Computed values

According to rev-vdW-DF2//r2SCAN+rVV10, the removal of one surface atom as NH3(g) on AlN(10-10), with one NH2 on each top Al and one H on each top N, after adsorbing 2.2 HCl per nm² (surface unit cell of 0.93 nm²) (remark: not checked against measurements; an upper bound) has a removal energy (at the easiest site found, with any ligands taken from the surface) of 0.80 eV.
At the DD-r2SCAN level, a Ta atom occupying an Al lattice site in α-Al2O3 (ground-state configuration in each charge state) (remark: the supercell may bias an open shell's anisotropy; not checked against measurements) shows a slope of the formation energy with tensile biaxial strain in the (001) plane (charge 0) of -313 meV/% and a slope of the formation energy with tensile strain under uniaxial stress along [100] (charge 0) of -110 meV/%.